BiSbAlS4Cl (space group Cm); SevenNet-l3i5+D3(BJ) (machine-learned potential) (remark: without LO-TO splitting); highest Γ-point phonon frequency: 328 cm^-1
magnesium scandium oxide (MgSc$_2$O) (space group R-3m, no. 166); MACE-MPA-0 (machine-learned potential); C$_{44}$: 36.79 GPa; Poisson's ratio (Hill): 0.244; polycrystalline P-wave velocity: 6.797 km s⁻¹; polycrystalline transverse sound velocity: 3.953 km s⁻¹; θ$_D$ from elastic constants: 506.0 K
SrPbSb2O4Cl2 (space group Amm2); MACE-MPA-0+D3(BJ) (machine-learned potential); bulk modulus B: 53 GPa
NbWC (space group P4/nmm); r²SCAN; heat of formation: -0.43 eV per atom
γ-InSe (space group R3m), -1.5% uniaxial strain along [1-100]; r²SCAN+rVV10; computed E$_g$: 0.89 eV; vs expt.: unstrained InSe (rhombohedral, R3m): band gap 1.32 eV (indirect)
N$_2$SeZr$_2$ (space group P6$_3$/mmc, no. 194), +1% (0001) biaxial strain, out-of-plane dimension fixed; GGA-PBEsol; lowest Γ-point phonon frequency excluding acoustic modes (imaginary reported as negative): 71.28 cm^-1
ordered GaP$_{0.5}$Sb$_{0.5}$ (space group R3m, no. 160); MACE-MPA-0+D3(BJ) (machine-learned potential); average volume per atom: 24.2 Å^3/atom
Ba-Na-Mg compound BaNa$_2$Mg (space group Fm-3m, no. 225); LDA+SOC; average volume per atom: 34.1 Å^3/atom
magnesium yttrium oxide (MgY$_3$O) (space group Pm-3m, no. 221); HSE06; bulk modulus B: 74 GPa
cesium bromide (CsBr$_2$) (space group C2/m, no. 12); LDA; computed E$_g$: 1.77 eV
NbCoPtSi2 (space group I-4m2); HSE06 (remark: doubtful: the cells may be in different spin or electronic states, so their differences needn't come from the stated change); lowest Γ-point phonon frequency excluding acoustic modes (imaginary reported as negative): 100.1 cm^-1
MnCo4Ga3 (space group R-3m), -3.6% biaxial strain in the (0001) plane, other dimensions held; r²SCAN+rVV10; total magnetic moment per atom: 0.66 Bohr magnetons per atom
AlGaHgSe$_3$Te (space group P1, no. 1); HSE06; computed E$_g$: 1.98 eV
SnSeS4 (space group P2/m); LDA; computed E$_g$: 0.69 eV
Pt-Al compound PtAl$_3$ (space group Pmmn, no. 59); vdW-DF-C09; D(E) averaged from about 0.2 eV below to about 0.2 eV above E$_F$: 0.410 states/eV per atom
manganese zinc oxide (Mn$_3$ZnO$_4$) (space group P-43m, no. 215); GGA-PBEsol (remark: not the ground state); heat of formation: -1.21 eV per atom